DFT results

When the H_i-O_i complex in monoclinic hafnium oxide (#14) (charge 0, spin 1/2, about C1 symmetry, nucleus: Hf with 8 O at 2.09 to 2.38 Å, 2.19 Å from the atom with the most spin) is calculated with DD-PBE0 on HSE06 geometries (remark: this charge is never the stable one; the isotropic part lacks core polarization), the A_iso(¹⁷⁷Hf) is -14.9 MHz and the dipolar ¹⁷⁷Hf hyperfine coupling constant T (A∥ = a_iso + 2T) is -0.60 MHz.